Relaxed structures from a DFT study of Ga on In's site at the In core of the 90° Shockley partial in InP (F-43m)

They can include metastable forms and reference structures, such as a clean host or a free molecule. Learned potentials proposed many of the starting structures, and made any amorphous part.

The defect in the dipole's cell (GaIn287P288, charge +3, net moment 1 μB), relaxed in r2SCAN:
576
Lattice="20.4103 -20.5032 0.021 22.9027 20.5032 -0.0398 0 0 16.707" pbc="T T T"
P 11.42 -10.679 0.015
In 28.28 -9.812 0.004
P 21.136 -7.261 0.006
P 28.304 -7.262 0.009
In 16.331 -6.396 0.001
In 23.545 -6.396 0.004
In 30.705 -6.428 0.027
P 30.782 -3.865 0.011
P 37.695 -3.929 -0.004
P 16.471 -3.835 0.003
P 23.69 -3.837 0.002
In 18.925 -2.986 0.007
In 26.098 -2.959 -0.005
P 19.312 -0.447 0.018
In 21.734 0.439 -0.009
P 36.884 2.934 -0.013
P 22.055 2.985 -0.002
In 17.352 3.913 0.029
In 24.479 3.86 -0.01
P 17.441 6.449 0.012
P 24.593 6.414 -0.005
P 31.883 6.351 0.034
In 12.685 7.241 0.005
In 34.307 7.237 -0.013
In 19.836 7.285 0.001
In 27.016 7.253 -0.002
P 12.661 9.778 0.004
P 19.839 9.832 0.005
P 27.051 9.816 -0.01
In 15.049 10.636 0.038
In 22.235 10.688 -0.01
In 29.47 10.661 0
P 22.179 13.246 -0.02
P 29.44 13.23 -0.026
In 17.395 14.027 -0.004
In 24.581 14.089 -0.03
P 14.942 3.165 0.119
In 31.865 3.771 0.109
P 15.008 13.179 0.091
In 14.571 0.626 0.229
In 33.186 -3.086 0.289
P 33.936 -0.615 0.899
In 12.059 0.695 1.428
P 36.011 -0.63 1.736
In 12.666 -6.298 2.044
P 12.735 -3.694 1.964
P 30.044 -0.5 2.006
In 4.663 0.432 2.047
In 25.373 0.444 1.996
In 40.86 0.447 2.023
P 11.604 3.157 1.985
In 6.757 3.916 2.011
Ga 13.821 3.986 2.044
In 23.223 17.504 2.037
P 22.868 20.057 2.019
P 17.636 -17.508 2.079
In 20.04 -16.645 2.08
P 19.917 -14.093 2.085
P 27.093 -14.056 2.075
In 15.029 -13.269 2.092
In 22.316 -13.234 2.083
P 15.037 -10.687 2.09
P 22.287 -10.681 2.087
P 29.454 -10.675 2.09
In 31.866 -9.892 2.094
In 10.215 -9.79 2.107
In 17.462 -9.824 2.094
In 24.683 -9.815 2.089
P 31.847 -7.36 2.097
P 17.514 -7.254 2.102
P 24.72 -7.264 2.09
P 10.234 -7.196 2.088
In 19.943 -6.406 2.097
In 27.119 -6.416 2.09
P 5.201 -3.855 2.086
P 27.224 -3.861 2.08
P 20.092 -3.845 2.104
In 36.515 -3.142 2.099
In 7.628 -3.03 2.107
In 22.52 -2.97 2.087
In 29.621 -3.04 2.095
In 15.273 -2.944 2.075
P 7.12 -0.478 2.067
P 22.924 -0.429 2.067
In 18.236 0.433 2.143
P 4.407 2.982 2.058
P 18.492 2.981 2.098
P 25.697 2.989 2.066
In 35.546 3.714 2.074
In 28.157 3.816 2.072
In 20.894 3.854 2.092
P 13.853 6.348 2.088
P 35.51 6.312 2.063
P 20.999 6.407 2.09
P 28.239 6.384 2.08
In 16.237 7.248 2.099
In 30.674 7.224 2.127
In 9.074 7.296 2.05
In 23.403 7.272 2.085
P 16.236 9.792 2.119
P 23.43 9.831 2.08
P 30.705 9.808 2.089
In 18.63 10.653 2.095
In 25.841 10.677 2.076
P 18.582 13.207 2.093
P 25.8 13.24 2.063
In 20.968 14.08 2.072
In 28.213 14.082 2.064
P 20.839 16.638 2.05
In 34.227 -6.534 2.225
P 15.836 -0.442 2.171
P 33.034 2.88 2.247
P 34.166 -3.998 2.411
In 32.349 0.412 2.648
P 12.037 -0.34 3.906
P 39.577 -0.438 4.042
In 28.821 0.423 4.039
In 37.09 0.426 3.983
P 14.834 3.057 4.012
In 11.584 -2.887 4.109
P 3.555 -0.461 4.149
P 26.431 -0.439 4.135
In 1.135 0.434 4.138
In 7.845 0.668 4.141
P 36.858 2.969 4.142
P 7.978 3.145 4.128
In 17.277 3.846 4.15
In 39.295 3.839 4.121
In 10.404 3.938 4.071
P 10.269 6.465 4.138
In 12.678 7.27 4.149
P 29.498 13.289 4.148
In 24.573 14.081 4.15
P 24.439 16.64 4.13
In 19.64 17.525 4.126
P 21.241 -17.519 4.169
In 23.626 -16.646 4.168
P 16.279 -14.103 4.174
P 23.509 -14.1 4.174
In 18.697 -13.244 4.173
In 25.893 -13.231 4.17
P 11.422 -10.691 4.188
P 18.677 -10.684 4.176
P 25.856 -10.689 4.177
In 28.251 -9.857 4.175
In 13.832 -9.778 4.169
In 21.09 -9.828 4.177
P 21.138 -7.271 4.179
P 28.249 -7.322 4.18
P 13.861 -7.186 4.152
In 30.663 -6.59 4.191
In 16.313 -6.371 4.189
In 23.544 -6.403 4.177
In 9.021 -6.306 4.179
P 30.64 -4.069 4.168
P 37.707 -3.904 4.2
P 16.426 -3.803 4.201
P 23.682 -3.848 4.174
P 9.047 -3.686 4.165
In 3.935 -3.015 4.167
In 18.9 -2.971 4.188
In 26.088 -2.985 4.166
In 21.773 0.436 4.185
In 14.582 0.484 4.171
P 29.351 2.942 4.184
P 22.073 2.984 4.173
In 24.497 3.852 4.159
P 31.878 6.343 4.239
P 17.405 6.397 4.187
P 24.61 6.413 4.166
In 34.309 7.222 4.158
In 19.806 7.253 4.176
In 27.031 7.266 4.165
P 12.651 9.806 4.167
P 19.826 9.806 4.178
P 27.073 9.837 4.161
In 15.055 10.618 4.213
In 22.223 10.673 4.169
In 29.495 10.702 4.169
P 22.173 13.231 4.159
In 17.396 14.044 4.186
P 19.331 -0.436 4.253
In 31.848 3.763 4.33
P 15.027 13.154 4.265
In 32.925 -3.122 4.49
P 32.247 -0.635 5.127
P 30.168 -0.634 5.95
P 36.127 -0.502 6.128
In 40.821 0.436 6.134
In 11.37 0.655 6.096
P 5.213 -3.85 6.247
In 29.582 -3.127 6.242
In 7.638 -3.01 6.229
In 4.683 0.438 6.237
P 4.424 2.988 6.227
P 18.444 2.986 6.245
P 11.466 3.14 6.239
In 20.868 3.843 6.246
In 28.122 3.846 6.246
In 13.897 3.935 6.212
P 35.56 6.399 6.248
In 9.078 7.301 6.227
In 25.844 10.673 6.248
P 25.805 13.239 6.236
In 20.975 14.094 6.244
In 28.218 14.084 6.231
P 20.838 16.653 6.218
In 23.224 17.516 6.216
P 22.859 20.068 6.174
P 17.612 -17.515 6.252
In 20.025 -16.655 6.256
P 19.906 -14.1 6.264
P 27.099 -14.05 6.263
In 15.072 -13.224 6.263
In 22.308 -13.242 6.265
P 15.053 -10.654 6.254
P 22.279 -10.688 6.268
P 29.459 -10.668 6.262
In 31.869 -9.878 6.282
In 10.216 -9.795 6.275
In 17.479 -9.814 6.264
In 24.675 -9.824 6.265
P 17.528 -7.252 6.263
P 24.707 -7.274 6.269
P 31.851 -7.341 6.298
P 10.231 -7.2 6.269
In 19.954 -6.405 6.267
In 27.108 -6.444 6.27
In 12.667 -6.32 6.258
P 27.187 -3.893 6.267
P 20.099 -3.848 6.266
P 12.731 -3.717 6.258
In 22.526 -2.978 6.265
In 36.509 -3.048 6.272
In 15.237 -2.897 6.294
P 7.141 -0.452 6.254
P 22.927 -0.438 6.274
In 18.071 0.447 6.304
In 25.341 0.457 6.252
P 25.678 3 6.258
In 35.641 3.839 6.273
In 6.776 3.923 6.259
P 20.994 6.401 6.261
P 28.228 6.406 6.261
P 13.849 6.463 6.252
In 30.661 7.249 6.304
In 16.255 7.275 6.279
In 23.402 7.264 6.252
P 16.249 9.814 6.303
P 23.432 9.825 6.254
P 30.699 9.825 6.265
In 18.645 10.659 6.267
P 18.597 13.207 6.265
In 34.24 -6.524 6.368
P 15.567 -0.336 6.381
P 33.221 2.938 6.428
P 34.192 -3.983 6.484
In 33.845 0.462 6.816
P 10.546 -0.5 8.161
In 29.119 0.431 8.194
In 37.364 0.404 8.161
P 21.246 -17.519 8.338
In 23.635 -16.649 8.342
P 23.523 -14.097 8.348
In 25.9 -13.197 8.348
In 13.841 -9.804 8.35
In 28.282 -9.808 8.349
P 13.888 -7.225 8.329
In 16.329 -6.388 8.349
P 37.697 -3.923 8.35
P 16.466 -3.823 8.342
In 3.969 -3 8.345
In 11.297 -2.999 8.281
In 26.098 -2.959 8.348
P 39.755 -0.452 8.267
P 3.597 -0.445 8.35
P 26.627 -0.432 8.266
In 1.14 0.433 8.312
In 21.727 0.443 8.335
P 36.886 2.935 8.34
P 7.961 3.034 8.323
P 22.044 2.989 8.342
P 29.385 2.971 8.313
P 15.009 3.122 8.338
In 24.471 3.861 8.341
In 39.298 3.854 8.316
In 10.305 3.981 8.346
P 24.592 6.415 8.348
P 10.268 6.499 8.32
In 34.307 7.237 8.341
In 12.678 7.289 8.345
P 12.658 9.818 8.347
P 27.05 9.818 8.343
In 22.242 10.695 8.343
P 29.439 13.233 8.33
P 22.187 13.253 8.334
In 17.398 14.034 8.349
In 24.59 14.098 8.325
P 24.464 16.66 8.302
In 19.643 17.495 8.315
P 16.283 -14.09 8.356
In 18.7 -13.234 8.356
P 11.419 -10.679 8.37
P 18.675 -10.673 8.358
P 25.882 -10.654 8.351
In 21.089 -9.819 8.357
P 21.136 -7.26 8.361
P 28.306 -7.26 8.357
In 8.95 -6.41 8.36
In 23.546 -6.397 8.359
In 30.708 -6.431 8.376
P 30.784 -3.867 8.363
P 8.862 -3.839 8.352
P 23.69 -3.837 8.357
In 18.922 -2.981 8.355
P 19.302 -0.439 8.351
In 8.201 0.497 8.372
In 17.393 3.916 8.36
P 31.883 6.351 8.388
P 17.447 6.454 8.366
In 19.842 7.291 8.354
In 27.015 7.254 8.351
P 19.846 9.839 8.358
In 15.055 10.647 8.392
In 29.469 10.663 8.354
P 15.011 13.19 8.444
In 31.864 3.771 8.464
In 33.186 -3.085 8.641
In 14.548 0.618 8.567
P 33.935 -0.614 9.251
In 12.063 0.637 9.866
P 36.009 -0.627 10.088
P 12.753 -3.729 10.316
In 25.367 0.445 10.347
P 17.642 -17.504 10.43
In 20.049 -16.644 10.432
P 19.92 -14.092 10.438
P 27.095 -14.051 10.428
In 15.03 -13.268 10.445
In 22.321 -13.235 10.436
P 15.036 -10.685 10.444
P 22.29 -10.682 10.44
P 29.453 -10.655 10.44
In 17.461 -9.818 10.446
In 24.688 -9.817 10.442
P 24.723 -7.265 10.443
P 10.233 -7.197 10.446
In 19.941 -6.401 10.449
In 27.122 -6.416 10.442
In 12.673 -6.323 10.396
P 27.225 -3.862 10.433
P 5.224 -3.833 10.444
In 22.517 -2.967 10.439
In 29.624 -3.045 10.449
In 15.282 -2.937 10.425
P 30.044 -0.503 10.36
P 22.917 -0.424 10.414
In 4.768 0.441 10.447
In 40.867 0.451 10.37
P 4.409 2.982 10.414
P 25.689 2.991 10.419
P 11.453 3.071 10.389
In 35.546 3.714 10.427
In 28.151 3.816 10.426
In 6.755 3.917 10.392
In 20.896 3.858 10.446
In 13.818 3.984 10.413
P 35.511 6.312 10.416
P 21.002 6.412 10.444
P 28.237 6.384 10.433
P 13.856 6.503 10.448
In 9.067 7.32 10.403
In 23.405 7.278 10.439
P 23.436 9.837 10.434
P 30.703 9.807 10.443
In 18.647 10.674 10.449
In 25.846 10.686 10.431
P 18.592 13.223 10.447
P 25.811 13.251 10.418
In 20.977 14.09 10.425
In 28.224 14.102 10.421
P 20.846 16.647 10.403
In 23.231 17.511 10.39
P 22.877 20.062 10.361
In 31.867 -9.88 10.451
In 10.214 -9.79 10.462
P 31.849 -7.349 10.452
P 17.51 -7.246 10.453
P 20.087 -3.838 10.455
In 36.516 -3.138 10.453
In 7.643 -2.963 10.469
P 7.236 -0.405 10.528
P 15.847 -0.433 10.504
In 18.244 0.436 10.483
P 18.494 2.987 10.452
In 30.673 7.223 10.48
In 16.267 7.287 10.455
P 16.254 9.825 10.474
In 34.23 -6.528 10.579
P 33.034 2.879 10.601
P 34.167 -3.993 10.765
In 32.348 0.412 11.001
P 12.208 -0.415 12.25
In 37.089 0.428 12.334
P 39.577 -0.435 12.386
In 28.819 0.422 12.391
P 21.244 -17.516 12.523
In 23.632 -16.645 12.526
P 16.28 -14.101 12.527
P 23.512 -14.099 12.527
In 18.698 -13.242 12.524
In 25.898 -13.233 12.528
P 11.423 -10.692 12.542
P 18.677 -10.681 12.527
P 25.859 -10.69 12.532
In 28.251 -9.85 12.532
In 13.834 -9.78 12.526
In 21.091 -9.827 12.528
P 21.137 -7.268 12.531
P 28.25 -7.317 12.535
P 13.862 -7.189 12.514
In 16.311 -6.365 12.543
In 23.545 -6.402 12.529
In 9.022 -6.289 12.535
P 30.641 -4.07 12.524
P 23.68 -3.846 12.525
P 9.05 -3.671 12.528
In 3.938 -3.007 12.52
In 18.898 -2.966 12.543
In 26.087 -2.986 12.519
In 11.6 -2.921 12.458
P 3.552 -0.458 12.486
P 26.427 -0.439 12.487
In 1.138 0.439 12.481
In 21.773 0.439 12.538
P 29.349 2.941 12.535
P 14.91 2.997 12.509
P 22.065 2.989 12.534
P 36.859 2.97 12.495
P 7.932 3.129 12.497
In 17.316 3.846 12.532
In 39.297 3.841 12.472
In 24.491 3.853 12.515
In 10.313 3.993 12.471
P 17.41 6.399 12.542
P 24.61 6.414 12.52
P 10.27 6.514 12.486
In 34.309 7.221 12.511
In 12.672 7.317 12.535
In 19.81 7.256 12.532
In 27.031 7.268 12.518
P 12.65 9.845 12.537
P 19.83 9.809 12.532
P 27.075 9.839 12.514
In 22.227 10.676 12.523
In 29.497 10.706 12.522
P 22.176 13.234 12.513
P 29.502 13.293 12.502
In 17.4 14.051 12.54
In 24.576 14.084 12.503
P 24.442 16.643 12.483
In 19.642 17.528 12.478
In 30.666 -6.591 12.551
P 37.708 -3.898 12.554
P 16.423 -3.794 12.56
P 19.332 -0.431 12.601
In 14.663 0.44 12.578
In 8.277 0.621 12.634
P 31.878 6.342 12.592
In 15.061 10.631 12.57
P 15.031 13.165 12.621
In 31.846 3.762 12.683
In 32.925 -3.121 12.845
P 32.247 -0.634 13.481
In 10.969 0.64 14.17
P 30.167 -0.633 14.303
P 36.128 -0.501 14.481
In 40.812 0.436 14.481
P 22.846 20.065 14.511
P 17.609 -17.515 14.605
In 20.022 -16.653 14.607
P 19.906 -14.099 14.616
P 27.097 -14.056 14.624
In 15.072 -13.224 14.617
In 22.309 -13.241 14.616
P 15.053 -10.653 14.612
P 22.279 -10.687 14.621
P 29.455 -10.658 14.621
In 10.216 -9.794 14.628
In 17.479 -9.813 14.616
In 24.676 -9.824 14.618
P 17.527 -7.251 14.616
P 24.707 -7.274 14.622
P 10.233 -7.2 14.62
In 19.953 -6.404 14.62
In 27.108 -6.444 14.627
In 12.667 -6.316 14.62
P 5.207 -3.857 14.598
P 27.187 -3.894 14.62
P 20.098 -3.847 14.62
P 12.732 -3.717 14.628
In 29.582 -3.127 14.596
In 7.621 -2.98 14.59
In 22.525 -2.977 14.618
In 36.509 -3.048 14.626
P 7.058 -0.455 14.595
P 22.924 -0.436 14.628
In 4.657 0.446 14.577
In 25.34 0.457 14.606
P 4.414 2.993 14.594
P 18.448 2.985 14.639
P 25.678 2.999 14.611
P 11.44 3.094 14.556
In 20.87 3.843 14.619
In 28.122 3.846 14.598
In 35.642 3.839 14.626
In 6.776 3.911 14.618
In 13.859 3.891 14.638
P 13.843 6.432 14.607
P 20.995 6.401 14.618
P 28.229 6.405 14.614
P 35.56 6.399 14.601
In 9.069 7.313 14.582
In 16.244 7.263 14.632
In 23.402 7.263 14.607
P 23.431 9.823 14.609
P 30.7 9.825 14.617
In 18.64 10.653 14.62
In 25.843 10.671 14.602
P 18.594 13.202 14.618
P 25.802 13.235 14.59
In 20.972 14.091 14.597
In 28.216 14.081 14.584
P 20.834 16.651 14.571
In 23.219 17.514 14.566
In 31.868 -9.877 14.66
P 31.851 -7.34 14.662
In 34.24 -6.523 14.725
In 15.239 -2.907 14.668
In 18.101 0.442 14.673
In 30.661 7.249 14.656
P 16.245 9.805 14.656
P 34.192 -3.982 14.84
P 15.618 -0.357 14.788
P 33.221 2.937 14.78
In 33.846 0.462 15.17
P 10.534 -0.447 16.447
In 29.12 0.432 16.546
In 37.364 0.402 16.515
In 11.281 -2.938 16.627
P 39.756 -0.454 16.62
P 26.628 -0.432 16.619
P 21.234 -17.52 16.694
In 23.62 -16.646 16.695
P 16.283 -14.091 16.709
P 23.518 -14.094 16.703
In 18.699 -13.235 16.708
In 25.897 -13.197 16.7
P 18.675 -10.674 16.71
P 25.879 -10.654 16.707
In 13.84 -9.8 16.707
In 21.088 -9.82 16.709
P 13.886 -7.22 16.692
In 8.952 -6.408 16.708
P 8.864 -3.839 16.694
In 3.955 -3.012 16.688
P 3.533 -0.463 16.67
In 1.096 0.43 16.66
In 8.17 0.462 16.674
P 7.979 3.012 16.683
P 29.386 2.972 16.664
In 39.295 3.853 16.67
In 10.324 3.97 16.659
P 10.261 6.489 16.665
P 24.45 16.65 16.655
In 19.64 17.492 16.668
